{"formula": "SSe3Ti2", "case": "atomically thin sheet, in-plane uniaxial ε = +1.5%, ⊥ shortest lattice translation, other dimensions kept constant", "xc": "PBE", "work function [eV]": 5.33}
{"formula": "SSe3SnTi", "case": "atomically thin sheet, +3% uniaxial strain along the shortest lattice vector", "xc": "WC+SOC", "work function [eV]": 5.92}
{"formula": "Br3Ti", "case": "atomically thin sheet", "xc": "WC", "work function [eV]": 4.97}
{"formula": "Ga2Hg2SSe3", "case": "atomically thin sheet", "xc": "PBE+D3(BJ)", "remark": "doubtful", "work function [eV]": 5.96}